Simulation summary

crystal	symmetry	system	functional	remark	Q$_{eff}$ for basal-plane diffusion via Y vacancies at 300 °C, E$_f$ + E$_m$ [eV]	total effective activation energy for diffusion perpendicular to the c axis by vacancy pairs (divacancies) at 300 °C, formation plus migration [eV]	effective activation energy for Y interstitial-mediated diffusion in the basal plane at 300 °C (formation + migration) [eV]
Al$_3$Y	P6$_3$/mmc, hexagonal	off-stoichiometric, +0.2 at.% Y	RPBE + dilute-defect thermodynamics	the same calculation in r2SCAN missed its lab check on diffusion in compounds; a lower path may exist	6.73	6.39	4.51